Simulation summary

Compound; Case; Method; Remark; Result
Si₃₆N₂₂C₂₈H₅₄ model of a-SiCN:H at 39 at% H; reaction Si-H + HCl → Si-Cl + H2 of one molecule with one Si-H bond, attack at Si bearing 1 H, 2 N and 1 C, leaving H attached to 1 Si, at one 1.5 Å bond selected for a low-energy TS; PBE0-D3(BJ) on r²SCAN+rVV10 geometries; the glass is a bond-switching model; "computed Eg (Γ point, unreacted cell without the molecule) 5.46 eV; computed HOMO–LUMO gap of the reactant-complex cell at Γ 5.48 eV; computed Γ-point band gap of the cell at the transition state 5.48 eV; computed HOMO–LUMO gap of the product cell at Γ 5.46 eV"
phosphosilicate glass (PSG) with P:Si = 1:8 (Si₃₂P₄O₇₄ model); reaction P-O + HCl → P-Cl + H-O of one molecule with one P-O bond, attack on the P of one PO4 unit, at a 1.58 Å bond selected for a low-lying product, leaving O shared by 1 P and 1 Si at an angle of 143°; PBE0-D3(BJ) on r²SCAN+rVV10 geometries; the glass is a bond-switching model; "computed Eg (Γ point, unreacted cell without the molecule) 7.79 eV; computed HOMO–LUMO gap of the reactant-complex cell at Γ 6.90 eV; computed Γ-point band gap of the cell at the transition state 5.48 eV; computed HOMO–LUMO gap of the product cell at Γ 7.77 eV"
non-crystalline SiC hydrogenated to 42 at.% H (cell formula Si₄₀C₄₄H₆₀); reaction Si-Si + H2O → Si-OH + H-Si of one molecule with one Si-Si bond, for one 2.41 Å bond taken as typical, between an attacked Si with 3 C and 1 Si nearest neighbours and a leaving Si with 3 C and 1 Si at 100°, 104° and 118° to the bond; r²SCAN+rVV10; the glass is a bond-switching model; "computed Eg (Γ point, unreacted cell without the molecule) 3.16 eV; computed HOMO–LUMO gap of the reactant-complex cell at Γ 3.14 eV; computed HOMO–LUMO gap of the product cell at Γ 3.23 eV"
porous methylated silica glass (SiCOH) containing two CH3 groups per three Si (modeled by Si₂₇C₁₈O₄₅H₅₄); reaction Si-O + H2 → Si-H + H-O of one molecule with one Si-O bond, one bond selected for low ETS, r = 1.62 Å, θ(Si–O–Si) = 136°, nearest neighbors of attacked Si: 3 O and 1 C, of leaving O: 2 Si; PBE0-D3(BJ) on r²SCAN+rVV10 geometries; the glass is a bond-switching model; "computed Eg (Γ point, unreacted cell without the molecule) 7.70 eV; computed HOMO–LUMO gap of the reactant-complex cell at Γ 7.72 eV; computed Γ-point band gap of the cell at the transition state 6.20 eV; computed HOMO–LUMO gap of the product cell at Γ 7.16 eV"